Computed values

Compound  Symmetry  System  Theory  Remark  Result  measured
CuAu-type BiNa (1 1 0)  -  d$_{slab}$ = 9.7 Å  DFT (PBEsol)  -  density of states within about 0.2 eV of the Fermi energy 0.446 states/eV per atom  -
monoclinic Sn$_2$VS$_3$Se$_3$  Cm  2D form, 2 layers thick  DFT-LDA  -  density of states within about 0.2 eV of the Fermi energy 0.350 states/eV per atom; largest local spin magnetic moment μ$_{spin}$ 0.000 μB  -
rhombohedral BiSbSeTe$_2$  R3m  2D form, thickness 1 layer  SevenNet-l3i5+D3(BJ) (machine-learned potential)  -  cleavage energy 0.42 J/m2  -
trigonal Si$_2$CGe (11-20)  P3m1  d$_{slab}$ = 5.1 Å  MS2  -  work function φ 5.02 eV  -
monoclinic GaInTe$_2$  Pm  -  PBEsol+D3(BJ)  -  density of states within about 0.4 eV of the Fermi energy 0.407 states/eV per atom  -
rhombohedral Ca$_2$F$_3$Cl (11-20)  R3m  d$_{slab}$ = 5.9 Å  WC  -  electron affinity χ 0.81 eV  -
cubic GaCr$_3$  Pm-3n  Mn substituting for Cr (MnCr), 1 out of 24  MACE-MPA-0 (machine-learned potential)  -  ΔE$_{sub}$ 0.01 eV  -
MnTiSb2  P-3m1  -  DFT (PBE)  -  volume 21.2 Å³ per atom  -
monoclinic ZnCd$_2$S$_3$  C2  -  Stillinger-Weber (force field)  -  maximum phonon frequency at Γ (simulation cell) 444.1 cm⁻¹  -
4H-Ge  -  neutral H interstitial (H$_{i}$), supercell size: 32 atoms  RPBE  -  calculated energy separation between the highest filled and lowest empty states 0.000 eV  -
rhombohedral Hg$_3$B$_2$O$_6$  R-3c  2D form, 2 layers thick  DFT-LDA  -  electron band mass 0.64 m_0  -
LiInTe2  P3m1  neutral Te vacancy (next to 1 In and 3 Li), 36-atom cell  DFT (PBE)  -  calculated largest gap near E$_F$ 0.249 eV; calculated energy separation between the highest filled and lowest empty states 0.249 eV  undoped LiInTe2 (tetragonal, I-42d): band gap 1.5 eV (direct)
beta-Sn$_3$N$_4$ (0001)  P6$_3$/m  d$_{slab}$ = 6.9 Å  DFT (PBE)  -  electron affinity χ 5.10 eV  -
ZrBeSi  P63/mmc  In substituting for Si, 1 in 8  DFT (PBEsol)  -  unit-cell parameter a 3.772 Å; c 7.132 Å; average distance from the impurity site to the 3 nearest atoms 2.275 Å; relative variation of the volume per atom 2.782 %  -
monoclinic V$_2$Mn$_2$O$_7$  C2/m  P substituting for O (P$_{O}$) (4-fold site), 1 out of 21  DFT (PBEsol)  -  total magnetization of the cell 29 μB; largest local spin magnetic moment μ$_{spin}$ 3.732 μB  -
fcc Ag (0 0 1)  -  d$_{slab}$ = 8.3 Å  SCC-DFTB (tight binding)  -  density of states within about 0.2 eV of the Fermi energy 0.279 states/eV per atom  -
orthorhombic Zn$_5$Se$_3$Te$_2$  Imm2  -  Stillinger-Weber (force field)  without LO-TO splitting  highest-frequency Γ mode without LO–TO splitting 326 cm⁻¹  -
trigonal FeScGe  P31m  Mo substituting for Fe (MoFe), 1 out of 9  DFT (PBE)  -  unit-cell parameter a 6.578 Å; c 3.927 Å; average distance from the impurity site to the 6 nearest atoms 2.637 Å; relative variation of the volume per atom 1.686 %  -
rhombohedral AlGaAs$_2$  R3m  Mg substituting for Al (MgAl) (site 2 of 2), 1 out of 8  DFT (PBE)  -  ΔE$_{sub}$ 0.75 eV  -
rhombohedral Sb$_2$MnFeO$_6$  R3  -  PET-OMat-S (machine-learned potential)  not the ground state  volume 13.6 Å³ per atom  -
Ag3Al4  C2/m  (100) surface, 17.2 Å film  WC  -  density of states within about 0.2 eV of the Fermi energy 0.408 states/eV per atom  -
demicheleite-(I) (BiSI)  -  P substituting for S (PS), 1 out of 8  PBE+D3(BJ)  -  ΔE$_{sub}$ 2.19 eV  -
TiAl3-type Ga$_3$Nb (1 0 0)  -  d$_{slab}$ = 7.5 Å  DFT (PBEsol)  -  density of states within about 0.2 eV of the Fermi energy 0.537 states/eV per atom  -
rhombohedral GeCr$_2$SiSe$_6$  R3  -  r2SCAN meta-GGA  -  largest local spin magnetic moment μ$_{spin}$ 3.208 μB  -